GGA-PBE run on titanium oxide Ti3O4 [P21/m] finished: shear modulus = 143 GPa, Young's modulus = 360 GPa
r²SCAN run on ytterbium gold silicide YbAuSi [P63/mmc] finished: shear modulus = 40 GPa, Young's modulus = 103 GPa
r²SCAN run on tungsten cobalt nickel silicide W2CoNiSi2 [Cmcm] finished: shear modulus = 173.2 GPa, Young's modulus = 435 GPa
r²SCAN run on calcium zinc phosphide CaZn2P2 [P-3m1] finished: shear modulus = 50 GPa, Young's modulus = 123 GPa
r²SCAN run on cesium tantalum niobium oxide Cs2TaNbO6 [C2/m] finished: shear modulus = 24 GPa, Young's modulus = 65 GPa
r²SCAN run on GdOs2B2 [Fddd] finished: shear modulus = 63 GPa, Young's modulus = 173 GPa
GGA-PBE run on potassium hexaboride [Pm-3m] finished: shear modulus = 104.1 GPa, Young's modulus = 248 GPa
r²SCAN run on Zr-Au-Al compound ZrAuAl [P63/mmc] finished: shear modulus = 67.1 GPa, Young's modulus = 173 GPa
GGA-PBE run on B2 LuMg [Pm-3m] finished: shear modulus = 25 GPa, Young's modulus = 63 GPa
r²SCAN run on lanthanum nickel carbide [Cmcm] finished: shear modulus = 83 GPa, Young's modulus = 209 GPa
r2SCAN+rVV10 run on calcite calcium carbonate finished: shear modulus = 34 GPa, Young's modulus = 89 GPa; vs measured: shear modulus 31.8 GPa, Young's modulus 88.3 GPa (polycrystal, compacted powder, extrapolated to zero porosity, four-point beam bending)
r²SCAN run on La-Au compound LaAu3 [Cmcm] finished: shear modulus = 20 GPa, Young's modulus = 56 GPa